amorphous MoO3 with 4.1 OH per nm² (a model of molybdenum's native oxide), HfCl4 adsorbed on a full inhibitor layer of 3-hexyne (bound by hexyne + H* → C6H11*; 2.7 per nm²), less one molecule per cell,, 1.46 nm² cell / transition-state theory on r2SCAN+rVV10 (remark: not checked against measurements; one patch of a glass that a learned potential made; with estimated vibrations) / Arrhenius activation energy for molecular desorption (250 °C) 1.09 eV / log10 of the prefactor of molecular desorption in s⁻¹ at 250 °C 17.8 / log10 k_des (k_des in s⁻¹) for desorption of the intact molecule at 150 °C 4.8 / log10 k_des (k_des in s⁻¹) for desorption of the intact molecule at 250 °C 7.3 / log10 k_des (k_des in s⁻¹) for desorption of the intact molecule at 350 °C 9.0
an isolated pair of neutral Co and Ni atoms, lowest electronic state found, spin-unrestricted / scalar-relativistic r2SCAN / expectation value of S² at a separation of 2 Å 3.84
clean alpha-Al2O3 (0001), band of the antisymmetric C-H stretch of CH3 bonded to Si (the lower in wavenumber of 2 such; 2 modes per cell) at the reacting site after the step SiMe3(NMe2) → SiMe3* + NMe2*, 1.4 nm² supercell / PBEsol (remark: not checked against measurements; the product may have lower forms; rough, from few k-points) / integrated IR absorption intensity per cell, summed over both in-plane polarisations 34 km/mol
carbon [Fd-3m, cubic], Ir substitutional, defect charge +1, carrier-phonon scattering not included / HSE06 (partly with r2SCAN force constants) + T-matrix and Boltzmann transport (remark: the same calculation in r2SCAN missed its lab check on dopants that give free carriers; from a small supercell, whose images affect the defect strongly) / critical defect density nc for a 10% loss of lattice thermal conductivity (LTC) at 300 K 1.1e+18 per cm³ / critical defect density nc for a 50% loss of lattice thermal conductivity (LTC) at 300 K 1.8e+19 per cm³
non-crystalline In–Ga–Zn oxide with [In]:[Ga]:[Zn] = 4:1:1, O atom (bonded to 2 In and 1 Ga; 3.99 Å from the defect) at an O vacancy holding one H (charge -1; as H on metal; the missing O was bonded to 2 In and 1 Ga; nearest metals In at 1.7 Å, In at 1.8 Å, In at 2.1 Å, In at 3.0 Å and In at 3.6 Å) / r2SCAN (remark: such values missed their lab check; a learned potential made the glass; it may ionize in a larger cell; metals trap two of the electrons, and in HSE06 such forms are almost never as stable as charge +1) / electric quadrupole coupling constant C_Q of the O-17 nucleus 4.50 MHz / asymmetry parameter of the nuclear quadrupole interaction 0.65
elemental ruthenium [P63/mmc, hexagonal], unsupported Ø 0.64 nm nanowire with [0001] axial orientation, made, 10 atoms/cell / r2SCAN (remark: magnetic here, unlike the bulk, perhaps spuriously) / DOS at EF 0.652 states/(eV atom)
clean Si(001)-(2×1) surface, band of the symmetric Si-Cl stretch of Cl bonded to Si (mixed with the motion of the slab's own bonds; Si-Si stretch of Si bonded to three Cl and Si; one mode per cell) at the reacting site after the step SiHCl3(g) → SiCl3* + H* (at the two atoms of one dimer (bare Si and bare Si)), 2.4 nm² supercell / r2SCAN+rVV10 (remark: the product may have lower forms) / mean length of the bonds involved in the stretch 2.050 angstrom / Cartesian harmonic force constant k coupling the two atoms along their bond 14.4 eV/Å²
4H-carborundum [P63mc, hexagonal], O–F complex (O_i–F_i), 4H polytype, charge 0, spin 1/2, about Cs symmetry, nucleus: F with 2 Si at 1.80 to 2.06 Å, part of the defect, 2.09 Å from the atom with the most spin / r2SCAN on HSE06 geometries (remark: this charge is never the stable one) / atomic spin population (Voronoi partitioning) 0.040 electrons
the gas-phase ligand exchange CoCp(CO)2 + AlH3 → CoH(CO)2 + AlH2Cp / collision-limit rate theory on r2SCAN-D4//ωB97X-D3(BJ) (remark: not checked against measurements; no saddle was found, and the real rate may be far lower; one step's saddle wasn't found in DFT; needs a change of spin, so may be far slower) / upper limit on log10 of the high-pressure limiting rate coefficient in cm³ molecule⁻¹ s⁻¹ for the triplet channel at 100 °C -29.2 / upper limit on log10 of the high-pressure limiting rate coefficient in cm³ molecule⁻¹ s⁻¹ for the triplet channel at 200 °C -24.2 / upper limit on log10 of the high-pressure limiting rate coefficient in cm³ molecule⁻¹ s⁻¹ for the triplet channel at 300 °C -21.0 / upper limit on log10 of the high-pressure limiting rate coefficient in cm³ molecule⁻¹ s⁻¹ for the triplet channel at 400 °C -18.7
a-InGaZnO4 at a low density of 5.53 g/cm³, O atom (bonded to 1 Ga and 3 Zn; 2.80 Å from the defect) at an O vacancy holding one H (charge -1; as H on metal; the missing O was bonded to 1 In, 1 Ga and 1 Zn; nearest metals Ga at 1.8 Å, Zn at 1.9 Å, In at 2.6 Å, Ga at 2.8 Å and Ga at 3.4 Å) / r2SCAN (remark: not checked against measurements; a learned potential made the glass; metals trap two of the electrons, and in HSE06 such forms are almost never as stable as charge +1; without the cell's charged background, about 0.2 eV higher per unit of positive charge; with the core hole its sign may differ) / initial-state O 1s core-level shift (CLS) from the mean O binding energy in the defect-free film 0.52 eV / O 1s binding energy shift without final-state effects, relative to the same atom in the absence of the defect 0.26 eV
hydroxyl-covered monoclinic HfO2(001) with a bridging OH density of 7.6 × 10¹⁴ cm⁻², Hf atom (in C9H24HfN3; bonded to 3 N, and to 3 O of the surface) of the adsorbed product of the step O-H* + Hf(NEtMe)4 → O-Hf(NEtMe)3* + HNEtMe, at a coverage of 0.95/nm² / r2SCAN ΔSCF on r2SCAN+rVV10 geometries (remark: its lab check passed, but had no case like this; its calibration, in a metal, may not carry over; the product may have lower forms; less sure for a transition metal in a compound) / binding energy Eb of the hafnium 4f7/2 level with respect to the vacuum level of the surface without adsorbates (calibrated to one measured line) 20.64 eV
gas-phase reaction CH3CHCCCH2 → CH2CCCCH2 + H2 / r2SCAN-D4//PBE0-D3(BJ) (remark: not checked against measurements) / reaction enthalpy at 298 K 147.7 kJ/mol